When Na2Li2CaP2 (R-3m) (-2.4% uniaxial strain along [1-100]) is calculated with HSE06, the calculated bandgap is 1.8 eV.

When ordered In<sub>0.4</sub>Al<sub>0.6</sub>N (R3m, No. 160) (biaxial ε<sub>∥</sub> = -1%, (0001) plane) is calculated with HSE06, the calculated bandgap is 2.1 eV.

When CaCuF<sub>6</sub> (R-3, No. 148) ((0001)-plane biaxial strain: +1.6%, cell clamped out of plane) is calculated with PBEsol, the calculated bandgap is 0.0 eV.

We ran HSE06 on GeSiTa<sub>2</sub>Zr<sub>2</sub> (Imma, No. 74) and found that its calculated bandgap is 0.0 eV.

When ZnO0.5S0.5 (alloy) is measured, the band gap is 2.6 eV (film). We ran HSE06 on Zn2OS (Pmmn) and found that its calculated bandgap is 2.2 eV.

When unstrained Ag3Sn (Pmmn) is measured, the band gap is 0 eV (a metal, no gap). We ran HISS on ε-Ag<sub>3</sub>Sn (Pmmn, No. 59) (under uniaxial strain of +1.5% in the [010] direction) and found that its calculated bandgap is 0.0 eV.

When ScNb2Zn (P4/mmm) is calculated with HISS, the calculated bandgap is 0.0 eV.

We ran HISS on AgCaP (P6<sub>3</sub>/mmc, No. 194) and found that its calculated bandgap is 1.1 eV.

We ran HSE12 on GaPtScTi (P4mm, No. 99) and found that its calculated bandgap is 0.0 eV.

When HfMoN<sub>6</sub>Zr<sub>4</sub> (P3m1, No. 156) is calculated with r2SCAN, the calculated bandgap is 0.0 eV.

We ran HSE06 on Mo<sub>3</sub>Se<sub>4</sub>Te<sub>2</sub> (P-3m1, No. 164) and found that its calculated bandgap is 0.0 eV.

We ran HSE06 on AsBeHMg (P3m1, No. 156) and found that its calculated bandgap is 0.0 eV.

When ScAlN2 (P-4m2) (at 3 GPa) is calculated with GW (G0W0@PBE), the calculated bandgap is 3.1 eV.

When CoFe<sub>8</sub>Ni<sub>3</sub> (C2/m, No. 12) is calculated with HSE12s, the calculated bandgap is 0.0 eV.

We ran r2SCANh on AuCsHgTe<sub>2</sub> (Cmme, No. 67) and found that its calculated bandgap is 1.5 eV.

We ran HISS on AlCZr<sub>3</sub> (Pm-3m, No. 221) and found that its calculated bandgap is 0.0 eV.

When ordered AlP<sub>0.5</sub>Sb<sub>0.5</sub> (Pmc2<sub>1</sub>, No. 26) (biaxial ε<sub>∥</sub> = +1%, (001) plane) is calculated with HSE06, the calculated bandgap is 1.4 eV.

When Al<sub>4</sub>BaZn<sub>3</sub> (P4/mmm, No. 123) is calculated with LDA, the calculated bandgap is 0.0 eV.

When unstrained V2O5 (Pmmn) is measured, the band gap is 2.23 eV. When alpha-V2O5 (Pmmn) (+3% biaxial strain in the (100) plane) is calculated with r2SCAN, the calculated bandgap is 2.4 eV.

When YHfIn2 (P4/mmm) is calculated with LDA, the calculated bandgap is 0.0 eV.

We ran AM05 on CdHgSTe (Pmm2, No. 25) and found that its calculated bandgap is 0.0 eV.

We ran r2SCAN+SOC on Ag<sub>3</sub>La<sub>2</sub>Pt<sub>4</sub>Zn (C222, No. 21) (biaxial ε<sub>∥</sub> = +1%, (100) plane) and found that its calculated bandgap is 0.0 eV.

When CdCu<sub>2</sub>S<sub>2</sub>SnTe<sub>2</sub> (Fmm2, No. 42) (at a pressure of 2 GPa) is calculated with HSE12s, the calculated bandgap is 0.7 eV.

When F<sub>2</sub>O<sub>6</sub>P<sub>2</sub>Zr (P-3m1, No. 164) is calculated with HSE06+D3(BJ), the calculated bandgap is 6.1 eV.